* thermal ALD of RuAl on Al/Ru-terminated RuAl(110) from Ru(CO)5, then Al(CH3CH(CH2)CH3)3, doses: 10 Pa for 2 s then 100 Pa for 10 s, with 5 s purges: a mean-field microkinetic model on rev-vdW-DF2 (worse than guessing on published processes) (remark: this model missed its lab check; growth from the precursor alone may be false; the model has no sink for the precursor's carbon, so any that stays limits growth; unlimited, CVD-like growth from an endless supply of gas, with solid C favoured) net Al growth per cycle (100 °C) 0.17 atoms/nm², net Ru growth per cycle (100 °C) 0.17 atoms/nm²
* thermal ALD of NiAl on Al-terminated NiAl(100) from Ni(Me-amd)2, then Al(N(CH3)2)3, then H2, doses: 10 Pa for 2 s then 100 Pa for 10 s then 100 Pa for 10 s, with 5 s purges, Me-amd: N,N'-dimethylacetamidinate: a mean-field microkinetic model on rev-vdW-DF2 (worse than guessing on published processes) (remark: this model missed its lab check; growth from the precursor alone may be false; the precursor already loosens a ligand as it lands; the model has no sink for the precursor's carbon, so any that stays limits growth; saturation is unsure, as dense layers rebuild the surface; by-products leave only because the model's crowding weakens their binding; unlimited, CVD-like growth from an endless supply of gas, off the film's composition, with solid C favoured) net Al growth per cycle (100 °C) 0.67 atoms/nm², net Ni growth per cycle (100 °C) 5.2 atoms/nm², net Al growth per cycle (300 °C) 0.00 atoms/nm², net Ni growth per cycle (300 °C) 1400 atoms/nm²
* thermal ALD of CuAl on Al/Cu-terminated η2-CuAl(001) (axes b < c < a) from Cu(dmap)2, then AlI3, then H2, doses: 10 Pa for 2 s then 100 Pa for 10 s then 100 Pa for 10 s, with 5 s purges, dmap: 1-dimethylamino-2-propoxide: a mean-field microkinetic model on optB88-vdW//rev-vdW-DF2 (worse than guessing on published processes) (remark: this model missed its lab check; growth from the precursor alone may be false; the precursor already loosens a ligand as it lands; the model has no sink for the precursor's carbon, so any that stays limits growth; saturation is unsure, as dense layers rebuild the surface; unlimited, CVD-like growth from an endless supply of gas, off the film's composition, with solid C favoured) net Al growth per cycle (200 °C) 0.00 atoms/nm², net Cu growth per cycle (200 °C) 0.49 atoms/nm², net Al growth per cycle (300 °C) 0.00 atoms/nm², net Cu growth per cycle (300 °C) 22 atoms/nm², net Al growth per cycle (400 °C) 0.00 atoms/nm², net Cu growth per cycle (400 °C) 710 atoms/nm²
* thermal ALD of CuAl2 on Al/Cu-terminated θ-CuAl2(101) from [CuI]3, then Al(C2H5)3, doses: 10 Pa for 2 s then 100 Pa for 10 s, with 5 s purges: a mean-field microkinetic model on optB88-vdW//rev-vdW-DF2 (worse than guessing on published processes) (remark: this model missed its lab check; growth may be false or begin too cold, as the functionals may put it too far downhill; growth from the precursor alone may be false; saturation is unsure, as dense layers rebuild the surface; unlimited, CVD-like growth from an endless supply of gas, off the film's composition, with solid C favoured) net Al growth per cycle (100 °C) 0.00 atoms/nm², net Cu growth per cycle (100 °C) 3.8 atoms/nm²